Calculated properties

| crystal | symmetry | case | theory | remark | result | measured |
|---|---|---|---|---|---|---|
| TiVC2 | R-3m | - | DFT-r2SCAN | - | width of the hyperbolic range of photon energy 0.00 eV; chroma C* 7; lightness L* 74; redness a* 0.00; yellowness b* -7; least plasma energy over polarisations 4.78 eV | - |
| MgZnSeS | P3m1 | - | DFT-r2SCAN | - | density 3.66 g/cm³; energy above competing phases 24 meV/atom; cohesive energy 3.41 eV/atom | - |
| Bi12ZnO20 | I23 | - | DFT-r2SCAN | - | formation energy -1.2 eV per atom | - |
| half-Heusler TiPdSn | - | - | DFT-HSE06 | - | calculated band gap 0.7 eV | - |
| Y2PbTe | R-3m | - | r2SCAN+rVV10 | - | magnetic moment 0.0 μB per atom | - |
| SC16 GaAs | Pa-3 | - | Meep, on r2SCAN | - | contrast of the mask's dense lines 91.7 %; mask's difference in best focus between two pitches 11.9 nm | - |
| ScPdSi(101) surface | Pnma | - | DFT-r2SCAN | - | work function 3.5 eV | - |
| AgBSe2 | I-42d | - | DFT-HSE06 | - | calculated least direct gap 2.62 eV | - |
| Hf2CoAl3 | P63/mmc | - | DFT-r2SCAN | - | formation energy -0.5 eV per atom | - |
| ScAlCO | P6_3mc | - | rev-vdW-DF2 | - | density 3.57 g/cm³ | - |
| Ag6IrF12 | R-3 | - | DFT-r2SCAN | - | shear modulus 10 GPa; Young's modulus 28 GPa | - |
| Sc3AuO(211) surface | I4/mcm | - | DFT-r2SCAN | - | work function 3.6 eV | - |
| 1T-ZrS2 | - | - | DFT-r2SCAN | - | formation energy -1.8 eV per atom | formation enthalpy -577.39 kJ/mol (α, 298 K) |
| MnNiSn | F-43m | - | DFT-r2SCAN | - | magnetic moment 1.2 μB per atom | - |
| Hg2SnSiP4 | I-4 | - | DFT-r2SCAN | - | density 6.00 g/cm³; energy above competing phases 16 meV/atom; cohesive energy 2.86 eV/atom | - |
| AgScS2 | R3m | - | HSE06+D3 | - | calculated least direct gap 2.94 eV; density 4.51 g/cm³; energy above competing phases 21 meV/atom | - |
| AgCuHgSnTe4 | I-4 | - | DFT-r2SCAN | without scattering by electrons | lattice thermal conductivity along a at 300 K by the Boltzmann equation in r2SCAN 1.55 W/(m K); lattice thermal conductivity along b at 300 K by the Boltzmann equation in r2SCAN 1.55 W/(m K); lattice thermal conductivity along c at 300 K by the Boltzmann equation in r2SCAN 1.39 W/(m K); mean lattice thermal conductivity with one isotope of each element at 300 K by the Boltzmann equation in r2SCAN 1.51 W/(m K); lattice thermal conductivity in its best direction at 300 K by the Boltzmann equation in r2SCAN 1.55 W/(m K) | - |
| Pb2La4I3 | P-3m1 | - | linear response in r2SCAN | - | electron-phonon coupling λ 0.27 | - |
| MoBe(010) surface | Cmcm | - | DFT-r2SCAN | - | work function 5.0 eV | - |
| Sr2CuGa3 | Fmmm | (100) surface | DFT-r2SCAN | - | surface energy 0.9 J/m² | - |
| TaGe2 | P6222 | (11-21) surface | DFT-PBEsol | - | work function 4.4 eV | - |
| AgCu2SbTe4(114) surface | I-42m | - | r2SCAN+rVV10 | - | surface energy 0.5 J/m² | - |
| YHf3N4 | P63/mmc | - | DFT-r2SCAN | - | root-mean-square Fermi velocity 6.82 10⁵ m/s; plasma frequency along a 4.63 eV; plasma frequency along b 4.63 eV; plasma frequency along c 6.39 eV | - |
| Y2Zr2Rh | I4/mmm | - | DFT-r2SCAN | the magnetic order is undecided | magnetic moment 0.3 μB per atom | - |